When the gas-phase dissociation i-C3F7CN⁺ (much stretched) → (CF3)2CCN⁺ + F (parent molecule: heptafluoroisobutyronitrile) is calculated with ωB97M-V//ωB97X-D3(BJ) (remark: not checked against measurements; DFT may falsely share the charge between the ion's pieces), the E_diss at 0 K is 2.76 eV.